First-principles data

We ran r²SCAN+rVV10 on trigonal BaMg2Cl6 (barium magnesium chloride) (space group P-31m) and found that its distance to the next valence band is 0.00 eV.

When C21H18O7 (space group P1) is calculated with r²SCAN+rVV10, the distance to the next valence band is 0.38 eV.

We ran r²SCAN on orthorhombic yttrium borate (space group Cmcm) and found that its distance to the next valence band is 0.00 eV.

When monoclinic RbAcGeO4 (space group P21/m) is calculated with r²SCAN, the distance to the next valence band is 0.09 eV.

We ran r²SCAN on hexagonal CuAuAl2O4 (copper gold aluminum oxide) (space group P-6m2) and found that its distance to the next valence band is 0.17 eV.

We ran r²SCAN+rVV10 on monoclinic LiMgBr3 (lithium magnesium bromide) (space group C2/m) and found that its distance to the next valence band is 0.00 eV.

When rhombohedral Bi2TeI (space group R-3m) is calculated with r²SCAN+rVV10, the distance to the next valence band is 0.00 eV.

We ran r²SCAN on SrP2O6 (space group C2/c) and found that its distance to the next valence band is 0.03 eV.

We ran r²SCAN on tetragonal Ag2ScInS4 (silver scandium indium sulfide) (space group I-4) and found that its distance to the next valence band is 0.11 eV.

When tetragonal Cs2TiI2Br4 (space group I4/mmm) is calculated with r²SCAN+rVV10, the distance to the next valence band is 0.00 eV.

We ran r²SCAN on hexagonal RbCd(CO3)F (space group P-6c2) and found that its distance to the next valence band is 0.00 eV.

We ran r²SCAN+rVV10 on tetragonal barium diselenide (space group I4/mmm) and found that its distance to the next valence band is 0.00 eV.

We ran r²SCAN+rVV10 on triclinic HgIn2Te2Se2 (space group P1) and found that its distance to the next valence band is 0.05 eV.

When monoclinic barium pyrovanadate (space group C2/m) is calculated with r²SCAN, the distance to the next valence band is 0.04 eV.

We ran r²SCAN on orthorhombic Li2CdSiO4 (space group Pmn21) and found that its distance to the next valence band is 0.00 eV.

When rhombohedral Ba2Pt3O8 (barium platinum oxide) (space group R-3m) is calculated with r²SCAN, the distance to the next valence band is 1.11 eV.